Calculated properties

Crystal  Symmetry  Method  Width of the hyperbolic region [eV]  Average interband ε₂ between 800 and 2500 nm
OsMnNa2O6  I4/m  r2SCAN+U  0.00  2.5
ZnPd3Ca2As4  P-4m2  r²SCAN  0.00  30
Rh3Ca  C2/m  r²SCAN  0.00  64
Sn6RhBa2  P-3m1  r²SCAN  0.00  40
La2Pd2In  Immm  r²SCAN  0.00  35
Ba2Pt2Al  C2/c  r²SCAN  0.00  39
Sn4GaPd3Ba2  P-4m2  r²SCAN  0.00  36
BaSr4Zn  P4/mmm  r²SCAN  0.00  25